First-principles data

Q: What does r2SCAN+rVV10 give for the band of the bend of OH bonded to Si (mixed with the Si-O stretch of OH bonded to Si; one mode per cell) at the reacting site before the step O-Hf(OMe)3* → O-HfH(OMe)2* + H2C=O (earlier: Hf(OMe)4 monomer binds at O-H and loses OMe as MeOH) on (101) surface of α-cristobalite SiO₂ with 4.9 Q³ silanols/nm² (1.6 nm² supercell)?
A: The relative contribution of the named vibration to the band is 49 %.

Q: What does r2SCAN+rVV10 give for the band of the twist of CH2 bonded to two C (mixed with the rock of CH3 bonded to C; one mode per cell) at the reacting site after the step O-H* + Ru(EtCp)(dmpd) → O-Ru(EtCp)* + Hdmpd (dmpd = 2,4-dimethylpentadienyl) on hydroxylated monoclinic HfO2(-111), with 2.3 terminal OH and 2.3 bridging OH per nm² (1.3 nm² cell) (remark: the product may have lower forms)?
A: The relative contribution of the named vibration to the band is 57 %.

Q: What does r2SCAN+rVV10 give for the band of the antisymmetric Hf-N stretch of NH2 bonded to Hf (mixed with the motion of the slab's own bonds; the higher in wavenumber of 2 such; one mode per cell) at the reacting site after the step N-H* + N-Hf(NH2)3* → (N)2Hf(NH2)2* + NH3 (earlier: HfCl4 binds at N-H and loses Cl as HCl, then NH3 replaces the grafted group's Cl with NH2, releasing HCl (three times)) on β-Si₃N₄(0001) with 6.0 NH₂/nm² and 6.0 NH/nm² (1.5 nm² supercell) (remark: the product may have lower forms; less sure, as it couples to atoms that were held)?
A: The relative contribution of the named vibration to the band is 15 %.